Computed values

According to PET-OMat-S (machine-learned potential), monoclinic BaAg$_2$Bi$_2$ (P2$_1$/m, #11) has a ΔE$_f$ of -0.4 eV/atom.
According to r²SCAN+D3(BJ)-ATM, orthorhombic WAg (Cmme, #67) (remark: doubtful: it includes the strain energy of another functional's geometry) has a ΔE$_f$ of 0.4 eV/atom.
According to SevenNet-l3i5 (machine-learned potential), hexagonal Ba$_2$Ga$_3$Si (P-6m2, #187) has a ΔE$_f$ of -0.5 eV/atom.
According to PET-OMat-S (machine-learned potential), monoclinic Hf$_4$Ti$_2$PdSb (Pm, #6) has a ΔE$_f$ of -0.3 eV/atom.
At the DFT-r2SCAN level, orthorhombic Hf$_5$ZrC$_3$N$_3$ (Amm2, #38) shows a ΔE$_f$ of -1.6 eV/atom.
At the MS1 level, orthorhombic SrLa$_7$ (Immm, #71) (remark: doubtful: it includes the strain energy of another functional's geometry) shows a ΔE$_f$ of 0.1 eV/atom.
At the DFT-PBEsol level, cubic HfNiGe (F-43m, #216) shows a ΔE$_f$ of -0.8 eV/atom.
At the PET-OMat-S (machine-learned potential) level, trigonal Ru$_5$Rh$_3$Pt$_2$ (P3m1, #156) shows a ΔE$_f$ of 0.0 eV/atom.